| Formula | Symmetry | System | Functional | Remark | Result |
|---|---|---|---|---|---|
| monoclinic hafnium dioxide | P2$_1$/c, no. 14 | Sr substituting for Hf, spin state with total moment 1 μB for defect charge -1 and 0 μB for defect charge -2 | HSE06 hybrid DFT | one charge is never the lowest (negative U); from an extrapolated curve; such barriers missed their lab check, and real ones can be far lower | Marcus barrier for electron capture in charge state -1 1.71 eV |
| c-elemental silicon | - | Te–vacancy complex (Te$_{\mathrm{Si}}$–V$_{\mathrm{Si}}$), spin state with total moment 1 μB for defect charge -1 and 0 μB for defect charge -2 | DD-r2SCAN | it has rearranged away from the named sites; other motions may carry the capture; the carrier moves to other atoms on the way, and a lower barrier may exist; one vibration describes it poorly; such barriers missed their lab check, and real ones can be far lower | Marcus activation energy for hole capture by the defect in charge state -2 0.48 eV |